ordered Ga$_{0.125}$Al$_{0.875}$N (Cm), interstitial Co atom (Co$_{\mathrm{i}}$), an ordered alloy by r2SCAN (remark: this charge state isn't settled) => Bader charge on Co for defect charge state q = +2 0.66 e
Al–O bond cleavage in AlF$_{2}$(H$_{2}$O)-OAl(OH)$_{2}$(H$_{2}$O) (a cluster model of Al$_{2}$O$_{3}$) by HF in aqueous solution, 3 further explicit waters, etchant at 1 mol/L, a path on which the metal first binds the new group by LC-ωPBE-D3(BJ)/SMD//B3LYP-D4 (remark: this method missed its lab check; the change with temperature is unreliable; the metal has fewer neighbors than in many solids, so may react far more easily than its film; the metal may hold too few waters; ωB97M-V's barriers on metals are below measured ones; forms with a further bridge, which can be much lower, were left out) => log10 of the pseudo-first-order Eyring rate constant per bond in s⁻¹ at 80 °C and 1 mol/L etchant 8.3